Calculated properties

formula, symmetry, case, functional, result
FeZr6Te2, "P-62m, #189", -, DFT-PBE, enthalpy of formation -0.54 eV per atom
Al2GaAsSb2, "P3m1, #156", -1% biaxial strain in the (11-20) plane, DFT-PBE, strain-induced change in total energy 2.043 meV/atom; average in-plane stress (σ_xx + σ_yy)/2 (tensile > 0) -1.146 GPa
AlSc2N3, "P-3m1, #164", -, MACE-MPA-0 (machine-learned potential), B_0 214 GPa
Al5As4Sb, "R3m, #160", +0.8% uniaxial strain along [0001], DFT-PBEsol, "theoretical direct gap E_g,dir 0.655 eV"